First-principles data

formula; symmetry; functional; result
HfMgSc2As4; P2/m; DFT (r2SCAN); "intraband plasma frequency 2.13 eV; square root of the mean-square Fermi velocity 5.61 ×10⁵ m/s; ρλ 62.3 ×10⁻¹⁶ Ω m²; minimum plasma frequency 2.07 eV; maximum Drude plasma frequency 2.19 eV; resistivity × MFP along the best axis 59.3 ×10⁻¹⁶ Ω m²"
Au2Pd4Ni; Cmmm; DFT (r2SCAN); "closest Ni–Pd contact distance 2.57 Å; shortest Au–Au bond length 2.77 Å; shortest Pd–Pd bond length 2.77 Å"
Al3Rh2La; P6/mmm; DFT (r2SCAN); DOS(EF) 0.55 per eV per atom
Ca4Mg4O17P4F3; C2; DFT (r2SCAN); "depth of the opposite-spin VBM below the overall VBM 0.02 eV; energy separation between the spin-up and spin-down conduction band minima 4.64 eV"